DFT results

compound  symmetry  theory  C<sub>44</sub> [GPa]  polycrystalline Poisson's ratio ν (Hill average)  longitudinal acoustic velocity (polycrystalline average) [km/s]  polycrystalline shear wave velocity [km/s]  Debye temperature from elastic constants [K]
CoPt<sub>4</sub>Ni<sub>3</sub>  I4/mmm  SevenNet-0 (machine-learned potential)  101.5  0.356  4.635  2.190  309.1
Hf<sub>5</sub>MoCu<sub>2</sub>  I4/mmm  MACE-MPA-0 (machine-learned potential)  51.90  0.393  3.681  1.546  195.4